With PBEsol, we obtain for NbWRu6Si4 (I4/mmm) (at 4 GPa) an a of 4.060 Å, a unit-cell parameter c of 18.89 Å, a density of 10.62 g/cm³, an average nearest-neighbor distance of 2.510 Å, a shortest bond length from W to its first coordination sphere of 2.749 Å and a maximum distance from W to its first-shell neighbors of 3.236 Å.
Calculations on Cd6S5Se (Pmm2) with PBEsol (remark: without LO-TO splitting) yield a highest-frequency Γ mode without LO–TO splitting of 290 cm^-1.
Calculations on CaAuZn3 (I4mm) with HSE12s yield a softest optical mode frequency at q = 0 (negative if unstable) of 75.76 cm^-1.
Calculations on InBiO4 (Cmmm) (biaxial ε∥ = -1.5%, (001) plane) with HSE06 yield a theoretical minimum direct band gap of 1.049 eV, a strain energy per atom of 4.688 meV atom⁻¹ and an avg. in-plane stress (+ = tension) of -3.804 GPa.
With OFR2, we obtain for VNi (P21/m) an electronic density of states near the Fermi level (within about 0.2 eV) of 1.212 states/eV per atom and an average Fermi velocity of 2.506 10⁵ m/s.
With r²SCAN, we obtain for CaAuAs (P6_3mc) (remark: doubtful) a volume per atom of 22.5 Å³ per atom.
With BEEF-vdW, we obtain for Ir2PtNiAl2 (P4mm) a softest optical mode frequency at q = 0 (negative if unstable) of 82.31 cm^-1.
Calculations on Ru2Pt3Ag (P4/mmm) with r²SCAN yield an electronic density of states near the Fermi level (within about 0.2 eV) of 1.239 states/eV per atom.
Calculations on Be4IrAl (F-43m) with PET-OMAD-S (machine-learned potential) yield a formation energy per atom of -0.54 eV/atom.
Calculations on ordered Mg1.5Zn0.5Cu (Cmmm) (in the unit cell of Mg3Au2Zn) with PBEsol yield an electronic density of states near the Fermi level (within about 0.2 eV) of 0.312 states/eV per atom, a free-carrier plasma energy averaged over all directions of 7.832 eV and a direction-averaged ρλ of 9.516 10⁻¹⁶ Ω m².
With revM06, we obtain for GdRhH6 (R-3m) a theoretical energy gap of 3.52 eV.
With PBEsol, we obtain for CdZn5S6 (Pmm2) (remark: without LO-TO splitting) a highest-frequency Γ mode without LO–TO splitting of 333 cm^-1.
With HSE06, we obtain for Au2ZnSiS4 (I-4) a density of 6.209 g/cm³, an average nearest-neighbor distance of 2.264 Å, an a of 5.600 Å, a unit-cell parameter c of 10.50 Å and a ⟨dNN⟩ (S site, 4-fold coordination) of 2.385 Å.
With PBEsol, we obtain for LiBaOH (P4/nmm) a me* of 0.47 m_e.
With HSE06, we obtain for Ta2V4C3N3 (P3m1) (on the lattice of Ta2Nb4C3N3) a theoretical energy gap of 0.00 eV.
With HSE06, we obtain for Zr2InAs (R3m) a theoretical energy gap of 0.00 eV.